PBEsol+DMFT gives TiMoAlN in P-3m1 a long-time d-shell moment in the paramagnet (maximum over sites) of 0.174 μ_B and a largest unscreened (instantaneous) d-shell local moment of 1.774 μ_B.
PBEsol+DMFT predicts that Ga_{Sn} in Ta2Fe3Sn in P6_3/mmc (1 in 6) has a long-time d-shell moment in the paramagnet (maximum over sites) of 1.213 μ_B and a largest unscreened (instantaneous) d-shell local moment of 2.083 μ_B.
PBEsol+DMFT gives Cu substituting for Bi (site 2 of 2) in rhombohedral BaBiO3 in R-3 (1 in 6) a long-time d-shell moment in the paramagnet (maximum over sites) of 0.662 μ_B and a largest unscreened (instantaneous) d-shell local moment of 0.956 μ_B.
PBEsol+DMFT gives the (110) surface of CoNiSi in Pnma (4.4 Å film) a long-time d-shell moment in the paramagnet (maximum over sites) of 0.778 μ_B, a largest unscreened (instantaneous) d-shell local moment of 1.551 μ_B and a mass enhancement m*/m of 1.868.
PBEsol+DMFT predicts that Pt2PdNi5 in R3m has a long-time d-shell moment in the paramagnet (maximum over sites) of 0.543 μ_B and a largest unscreened (instantaneous) d-shell local moment of 1.062 μ_B.
PBEsol+DMFT predicts that alpha-V2O5 in Pmmn has a long-time d-shell moment in the paramagnet (maximum over sites) of 0.044 μ_B and a largest unscreened (instantaneous) d-shell local moment of 1.462 μ_B.
PBEsol+DMFT predicts that Co_{Hf} in cotunnite hafnium oxide in Pnma (25% Co) has a long-time d-shell moment in the paramagnet (maximum over sites) of 1.113 μ_B and a largest unscreened (instantaneous) d-shell local moment of 1.643 μ_B.
PBEsol+DMFT predicts that Mg2FeRh4Ge in P4/mmm has a long-time d-shell moment in the paramagnet (maximum over sites) of 3.047 μ_B and a largest unscreened (instantaneous) d-shell local moment of 3.161 μ_B.
PBEsol+DMFT gives Mn_{Co} in NbIr2Co in P4/mmm (1 in 8) a long-time d-shell moment in the paramagnet (maximum over sites) of 2.815 μ_B and a largest unscreened (instantaneous) d-shell local moment of 3.161 μ_B.
PBEsol+DMFT gives V_{Sc}^0 (site 1 of 3) in Sc2ZrCo3 in P-3m1 (36-atom cell) a long-time d-shell moment in the paramagnet (maximum over sites) of 0.362 μ_B and a largest unscreened (instantaneous) d-shell local moment of 1.468 μ_B.
PBEsol+DMFT predicts that In_{Ge} in HfPdGe in P6_3mc (1 in 12) has a long-time d-shell moment in the paramagnet (maximum over sites) of 0.022 μ_B and a largest unscreened (instantaneous) d-shell local moment of 0.815 μ_B.
PBEsol+DMFT predicts that PtCuO2 in R-3m has a long-time d-shell moment in the paramagnet (maximum over sites) of 0.513 μ_B, a largest unscreened (instantaneous) d-shell local moment of 0.959 μ_B and a mass enhancement m*/m of 1.929.